Chevrel phase CaMo₆S₈ by isotropic Eliashberg theory in r2SCAN → superconducting transition temperature from isotropic Eliashberg theory 23.7 K [expt.: superconducting temperature 8 K (Chevrel phase)]
Sc₄Nb₅C₄N₅ (space group P3̄m1, No. 164), spin-orbit: if heavy by isotropic Eliashberg theory in r2SCAN → superconducting transition temperature from isotropic Eliashberg theory 13.4 K
Pd₄Be₇Si (space group P3̄m1, No. 164), spin-orbit: if heavy by isotropic Eliashberg theory in r2SCAN → superconducting transition temperature from isotropic Eliashberg theory 1.1 K
Ti2TaWC4 (space group P2/m) by isotropic Eliashberg theory in r2SCAN → superconducting transition temperature from isotropic Eliashberg theory 10.6 K
Hf₆CN₅ (space group C2/m, No. 12) by isotropic Eliashberg theory in r2SCAN → superconducting transition temperature from isotropic Eliashberg theory 3.8 K
titanium nitride (TiN) by isotropic Eliashberg theory in r2SCAN → superconducting transition temperature from isotropic Eliashberg theory 11.6 K [expt.: superconducting temperature 4.8 K (fcc)]
Li₂Zr₃N₄ (space group R3̄m, No. 166) by isotropic Eliashberg theory in PBEsol → superconducting transition temperature from isotropic Eliashberg theory 11.8 K
TiVC₂ (space group Pmmn, No. 59) by isotropic Eliashberg theory in PBEsol → superconducting transition temperature from isotropic Eliashberg theory 6.7 K